DFT results

Al<sub>2</sub>Te<sub>3</sub> (aluminum telluride) (#109) / LDA / calculated minimum direct band gap 1.805 eV [lab value: Al2Te3 (wurtzite, P63mc): optical gap 2.2 eV (300 K)]